Computed values

Within r²SCAN+rVV10, Au_5 supported on β-Si3N4 (10-10) with 4.5 NH2 per nm² and 4.5 NH per nm² (most stable cluster geometry obtained, surface reaction not included) (remark: this method missed its lab check) is found to have a ΔE per atom relative to bulk metal of 1.19 eV, an E_bind per atom, free-atom reference (positive = stable) of 2.63 eV and a fragmentation energy, N → 3 + 2 atoms, both fragments adsorbed of 0.24 eV. a cluster of 4 Ag atoms on α-cristobalite SiO2(101) terminated by 2.4 OSi(CH3)3 and 2.4 OH groups per square nanometer (most stable cluster geometry obtained, surface reaction not included) was studied in r²SCAN+rVV10 (remark: this method missed its lab check; may include a change of the surface itself; an atom lies within the surface; the flat form isn't level), where its ΔE per atom relative to bulk metal equals 1.54 eV, its E_bind per atom, free-atom reference (positive = stable) equals 1.63 eV and its fragmentation energy, N → 2 + 2 atoms, both fragments adsorbed equals 0.80 eV. W_2/Cl:Si(100)-(2×1), each dimer atom singly Cl-capped (energetically lowest form found, including reactive binding to the surface) was studied in rev-vdW-DF2 (remark: the same calculation in r2SCAN+rVV10 missed its lab check; it reacts with the surface, and a lower structure may well be missing), where its ΔE per atom relative to bulk metal equals 2.29 eV and its E_bind per atom, free-atom reference (positive = stable) equals 6.44 eV.